compound & system & functional & remark & relative energy ΔE referenced to 0.5 perovskite SrTiO$_3$ and 0.5 perovskite LaGaO$_3$ [meV per formula unit] \\
\hline
(La, Ga) co-substituted perovskite SrTiO$_3$ (4 La on Sr sites and 4 Ga on Ti sites per 8 formula units) & one quasi-random cell, stress-free & r2SCAN+rVV10 & not checked against measurements & 15.6 \\